DFT results

GGA-PBEsol gives Li2BaSrSb2 in P-4m2 an electron band mass of 1.11 mₑ.
GGA-PBEsol gives SrMgZn2HF7 in Amm2 an electron band mass of 0.72 mₑ.
PBEsol+D3(BJ) gives Ag2ZnI4 in I-4 an electron band mass of 0.19 mₑ.
AM05 gives Cs5HBr4 in I4/m an electron band mass of 0.66 mₑ.